In2GaAlO6 (space group R3), +3% biaxial strain in the (0001) plane by RPBE => electron effective mass m* 0.18 m_e
monoclinic ordered Mg0.25Cd0.25Zn0.5O (space group Pm, #6) by DFT-PBEsol => electron effective mass m* 0.16 m_e
orthorhombic Hf1 O8 Si2 Sn1 (space group Immm, #71) by mBJ => electron effective mass m* 0.40 m_e
orthorhombic ordered Ge0.5Si0.5O2 (space group C2221, #20), [001] axis strained uniaxially by +2% by DFT-PBE => electron effective mass m* 0.53 m_e
orthorhombic Ge1 O6 Pb1 Ti1 Zr1 (space group Pmm2, #25) by DFT-PBEsol (remark: doubtful) => electron effective mass m* 0.42 m_e
defect chalcopyrite ZnGa2S4 (space group I-4, #82) by DFT-PBE => electron effective mass m* 0.22 m_e
tetragonal BiOBr (space group P4/nmm) by PBE+D3(BJ) => electron effective mass m* 0.40 m_e
LaTaN2O (space group Fmmm) by DFT-PBEsol => electron effective mass m* 0.34 m_e
monoclinic ordered In0.25Ga0.75P (space group Cm, #8), (100) in-plane biaxial strain of +3.6%, no out-of-plane cell relaxation by DFT-PBEsol => electron effective mass m* 0.08 m_e
orthorhombic K1 O6 Sc1 Zr2 (space group Amm2, #38) by mBJ => electron effective mass m* 1.67 m_e
Y3In2Al2GaN8 (space group Cm), -1.2% uniaxial strain along [100] by DFT (LDA) => electron effective mass m* 0.45 m_e
orthorhombic Cr1 O4 Ta1 (space group Cmcm, #63) by DFT-PBE => electron effective mass m* 0.88 m_e
GeP, sheet, -2.4% biaxial strain in its plane by GLLB-SC (remark: doubtful) => electron effective mass m* 0.90 m_e
Hf2 S2 Se4 Zr1, isolated sheet, uniaxial strain of +2.25% in the sheet plane, transverse to the shortest primitive vector, no Poisson relaxation by DFT-PBEsol (remark: doubtful) => electron effective mass m* 0.37 m_e
rhombohedral O3 Sn1 Zn1 (space group R32, #155), input symmetry: R32, No. 155 by revPBE => electron effective mass m* 0.20 m_e
wurtzite SiC, (0001) plane strained biaxially by -1.5% by DFT-PBE => electron effective mass m* 0.36 m_e [lab value: unstrained SiC (alpha, wurtzite, P63mc): electron mass = 0.6 m_e (300 K)]
GeSi2 (space group P3m1), -1% uniaxial strain along [0001] by DFT-r2SCAN => electron effective mass m* 0.27 m_e
hexagonal Mo1 Se1 Te1 (space group P-6m2, #187) by DFT (LDA) => electron effective mass m* 0.70 m_e
orthorhombic B3 In2 N5 (space group Fmm2, #42), under 1.5 GPa pressure by vdW-DF-cx => electron effective mass m* 0.46 m_e
SnSi5C6 (space group P3m1), -2.4% biaxial strain in the (0001) plane, other dimensions held by DFT-PBE => electron effective mass m* 0.52 m_e
In2GeSiO7 (space group Cm), +3.6% biaxial strain in the (001) plane by DFT-PBEsol => electron effective mass m* 0.28 m_e
ScNbO4 (space group Cmmm) by DFT-PBE => electron effective mass m* 0.88 m_e
rhombohedral Cu1 O3 Ta1 (space group R-3c, #167) by DFT-r2SCAN => electron effective mass m* 0.57 m_e
3R-MoSSe, (0001) plane strained biaxially by -1% by PBE+D3(BJ) => electron effective mass m* 0.52 m_e
rhombohedral In1 Sb1 Se2 Te1 (space group R3m, #160) by LDA (VWN) (remark: doubtful: the gap is so narrow that the bands may be inverted) => electron effective mass m* 0.19 m_e
monoclinic In3 O6 Sc1 (space group Cm, #8) by TPSS => electron effective mass m* 0.25 m_e
hexagonal ordered Mo0.5W0.5SSe (space group P-6m2, #187), (0001) plane strained biaxially by +1.5% by PBE+D3(BJ) => electron effective mass m* 0.42 m_e
Sb2 Se1 Te2, isolated sheet, uniaxial strain εxx = +0.75%, x ∥ shortest lattice vector by DFT-PBEsol => electron effective mass m* 0.10 m_e
orthorhombic ordered W0.25Mo0.75Te2 (space group Pmm2, #25) by rev-vdW-DF2 (remark: doubtful) => electron effective mass m* 0.49 m_e
orthorhombic ordered Na0.75Rb0.25F (space group Imma, #74), Imma ordering, 50% unlike pairs by DFT (LDA) => electron effective mass m* 0.54 m_e
cubic perovskite BaZrO3, [001] axis strained uniaxially by +1.5% by DFT-PBEsol => electron effective mass m* 0.48 m_e
rhombohedral Be2 S4 Se1 Zn3 (space group R3m, #160), +2.4% axial strain along [11-20] at fixed cross-section by DFT-PBEsol => electron effective mass m* 0.21 m_e